Within PET-OMAD-S (machine-learned potential), Al6Se7 (P21/m) is found to have a min. optical phonon freq. at Γ (imag. as negative) of 37.80 cm^-1. A 2D slab of ZrNBr (-1% in-plane biaxial strain) was studied in SevenNet-l3i5+D3(BJ) (machine-learned potential), where its min. optical phonon freq. at Γ (imag. as negative) equals 33.17 cm^-1. cubic KCaPbNbO$_{6}$ (F$\bar{4}$3m, #216) was studied in MACE-MPA-0 (machine-learned potential), where its min. optical phonon freq. at Γ (imag. as negative) equals -203.0 cm^-1. tetragonal PbTiO$_{3}$ (under biaxial strain of +1.5% in the (100) plane) was studied in PBEsol, where its min. optical phonon freq. at Γ (imag. as negative) equals 86.05 cm^-1. Within rev-vdW-DF2, tetragonal MgTiO$_{3}$ (P4mm, #99) is found to have a min. optical phonon freq. at Γ (imag. as negative) of 84.38 cm^-1. Within PBEsol, cubic BaTiO$_{3}$ is found to have a min. optical phonon freq. at Γ (imag. as negative) of -179.8 cm^-1. AlB2-type HfB$_{2}$ (P6/mmm, #191) (-1.5% [0001] uniaxial strain) was studied in PBEsol, where its min. optical phonon freq. at Γ (imag. as negative) equals 462.0 cm^-1. Within rVV10, monoclinic ordered W$_{0.5}$Mo$_{0.5}$O$_{3}$ (P2$_{1}$/m, #11) is found to have a min. optical phonon freq. at Γ (imag. as negative) of 43.71 cm^-1.